Crystal, Symmetry, Method, Maximum spin magnetic moment on a single atom [Bohr magnetons]
CsRbNiI5, Imm2, HSE, 1.216
GdY3Al4O12, #6, r²SCAN, 6.921